DFT results

NbPtZn in Immm | r²SCAN | mean Bader charge (Nb): 1.09 e | mean Bader charge (Pt): -1.22 e | mean Bader charge (Zn): 0.14 e